Relaxed structures from a DFT study of the reaction Ir(cyclo[CCH2CH2CHCHCH2CH2CH])* → Ir* + cyclo[CCH2CH2CHCHCH2CH2CH]* on Ir(111) precovered with 3.9 N per nm²

They can include metastable forms and reference structures, such as a clean host or a free molecule. Learned potentials proposed many of the starting structures, and made any amorphous part.

A slab (Ir96N4), relaxed in rev-vdW-DF2 with the first 64 atoms held:
100
Lattice="10.9144 0 0 -5.4572 9.4522 0 0 0 30" pbc="T T F"
Ir 1.364 0.788 6
Ir 4.093 0.788 6
Ir 6.822 0.788 6
Ir 9.55 0.788 6
Ir 0 3.151 6
Ir 2.729 3.151 6
Ir 5.457 3.151 6
Ir 8.186 3.151 6
Ir -1.364 5.514 6
Ir 1.364 5.514 6
Ir 4.093 5.514 6
Ir 6.822 5.514 6
Ir -2.729 7.877 6
Ir 0 7.877 6
Ir 2.729 7.877 6
Ir 5.457 7.877 6
Ir 0 0 8.228
Ir 2.729 0 8.228
Ir 5.457 0 8.228
Ir 8.186 0 8.228
Ir -1.364 2.363 8.228
Ir 1.364 2.363 8.228
Ir 4.093 2.363 8.228
Ir 6.822 2.363 8.228
Ir -2.729 4.726 8.228
Ir 0 4.726 8.228
Ir 2.729 4.726 8.228
Ir 5.457 4.726 8.228
Ir -4.093 7.089 8.228
Ir -1.364 7.089 8.228
Ir 1.364 7.089 8.228
Ir 4.093 7.089 8.228
Ir 0 1.575 10.456
Ir 2.729 1.575 10.456
Ir 5.457 1.575 10.456
Ir 8.186 1.575 10.456
Ir -1.364 3.938 10.456
Ir 1.364 3.938 10.456
Ir 4.093 3.938 10.456
Ir 6.822 3.938 10.456
Ir -2.729 6.301 10.456
Ir 0 6.301 10.456
Ir 2.729 6.301 10.456
Ir 5.457 6.301 10.456
Ir -4.093 8.665 10.456
Ir -1.364 8.665 10.456
Ir 1.364 8.665 10.456
Ir 4.093 8.665 10.456
Ir 1.364 0.788 12.684
Ir 4.093 0.788 12.684
Ir 6.822 0.788 12.684
Ir 9.55 0.788 12.684
Ir 0 3.151 12.684
Ir 2.729 3.151 12.684
Ir 5.457 3.151 12.684
Ir 8.186 3.151 12.684
Ir -1.364 5.514 12.684
Ir 1.364 5.514 12.684
Ir 4.093 5.514 12.684
Ir 6.822 5.514 12.684
Ir -2.729 7.877 12.684
Ir 0 7.877 12.684
Ir 2.729 7.877 12.684
Ir 5.457 7.877 12.684
Ir 0.015 0.009 14.909
Ir 2.737 0.007 14.906
Ir 5.456 0.002 14.855
Ir -1.356 2.377 14.895
Ir 1.373 2.371 14.86
Ir 4.09 2.364 14.918
Ir 6.829 2.357 14.922
Ir 0.009 4.712 14.925
Ir 2.727 4.715 14.872
Ir 5.459 4.719 14.915
Ir 8.185 4.723 14.854
Ir -4.082 7.079 14.877
Ir -1.355 7.085 14.919
Ir 1.364 7.085 14.902
Ir 4.088 7.077 14.888
Ir 2.721 9.449 14.883
Ir 2.728 1.533 17.142
Ir 8.231 1.537 17.064
Ir -1.351 3.921 17.138
Ir 0.021 6.293 17.062
Ir 5.467 6.346 17.059
Ir -4.078 8.603 17.076
Ir 4.094 8.657 17.082
Ir -0.054 1.529 17.161
Ir 5.46 1.617 17.156
Ir 4.164 3.94 17.173
Ir 6.789 3.903 17.164
Ir 1.339 3.957 17.241
Ir -2.724 6.347 17.162
Ir 2.753 6.365 17.155
Ir -1.401 8.64 17.164
Ir 1.423 8.643 17.159
N 1.356 2.241 18.292
N -2.726 4.728 18.264
N 2.835 4.791 18.296
N 0.012 9.438 18.254
